Calculated properties

When Mg2P2Se6 (C2/m) is calculated with r2SCAN and r2SCAN+rVV10, the static dielectric constant is 8.5.
When p-type transport in CuYSrTe2S (Cmcm, orthorhombic) is calculated with r2SCAN + spin-orbit coupling (remark: The undoped crystal's own electrons and holes change the coefficient by 10 μV/K or more up to 10¹⁸ per cm³ at 900 K, and the second set's often at heavier doping and lower temperature too. Those values hang on the gap, and on giving electrons and holes the same relaxation time. r2SCAN usually makes a gap too narrow. HSE06 gives these bands a gap of 1.04 eV), the Seebeck coefficient at 300 K (doping 1e+18 per cm³) is 421 μV/K, the Seebeck coefficient at 300 K (doping 1e+19 per cm³) is 236 μV/K, the Seebeck coefficient at 300 K (doping 1e+20 per cm³) is 115 μV/K and the Seebeck coefficient at 300 K (doping 1e+21 per cm³) is 27 μV/K.
When Ga2Ag2Se3S (C2, monoclinic) is calculated with DFT-r2SCAN, the highest polar longitudinal frequency is 362 cm-1.
We ran DFT-r2SCAN on BeAg2SiS4 (I-4, tetragonal) and found that its highest phonon frequency is 569 cm-1, its highest longitudinal phonon frequency at gamma is 569 cm-1, its mean phonon frequency is 258 cm-1, its Debye temperature of the mean phonon frequency is 495 K, its widest phonon gap is 72 cm-1 and its zero point energy is 48.0 meV/atom.
We ran r2SCAN + spin-orbit coupling on holes in SrZrF6 (Cmme) and found that its highest power factor over relaxation time (300 K) is 13 ×10¹⁰ W/(m K² s), its highest power factor over relaxation time (600 K) is 22 ×10¹⁰ W/(m K² s) and its highest power factor over relaxation time (900 K) is 23 ×10¹⁰ W/(m K² s).
We ran r2SCAN+rVV10 on Al2EuCl8 (P2/c, monoclinic) and found that its nearest neighbours (Al–Cl) is 2.15 Å and its nearest neighbours (Eu–Cl) is 2.97 Å.
When BaMoO6Se (P2_1/c, monoclinic) is calculated with DFT-r2SCAN (remark: without LO-TO splitting), the highest zone-center phonon is 914 cm-1.
When SnPtSe (P2_13, cubic) (at 300 K) is calculated with DFT-r2SCAN, the lattice thermal conductivity is 10 W/(m K), the isotopically pure lattice thermal conductivity is 10 W/(m K), the lattice thermal conductivity in 100 nm grains is 4.8 W/(m K), the lattice thermal diffusivity is 5.4 mm²/s, the isochoric heat capacity is 1.88 MJ/(m³ K) and the heat capacity weighted anharmonic linewidth percent of frequency is 0.44.
When MoLiRbO4 (Cc, monoclinic) is calculated with DFT-r2SCAN, the mean on site force constant (Rb) is 31 N/m, the mean on site force constant (Li) is 82 N/m, the mean on site force constant (Mo) is 1005 N/m and the mean on site force constant (O) is 257 N/m.
We ran r2SCAN+rVV10 on MgHgTe2 (I-42d) (remark: without LO-TO splitting) and found that its highest zone-center phonon is 261 cm-1.
We ran r2SCAN + spin-orbit coupling on conduction-band electrons in AuAsO3 (C2/m, monoclinic) (remark: The undoped crystal's own electrons and holes change the coefficient by 10 μV/K or more up to 10²⁰ per cm³ at 300 K, up to 10²⁰ at 600 K and up to 10²⁰ at 900 K, and the second set's often at heavier doping and lower temperature too. Those values hang on the overlap, and on giving electrons and holes the same relaxation time. r2SCAN can close a real gap. HSE06 gives these bands a gap of 0.30 eV) and found that its Seebeck coefficient at 600 K (doping 1e+18 per cm³) is -10 μV/K, its Seebeck coefficient at 600 K (doping 1e+19 per cm³) is -15 μV/K, its Seebeck coefficient at 600 K (doping 1e+20 per cm³) is -57 μV/K and its Seebeck coefficient at 600 K (doping 1e+21 per cm³) is -36 μV/K.
We ran DFT-r2SCAN on Na3AlH6 (P21/c) and found that its static dielectric constant is 9.1.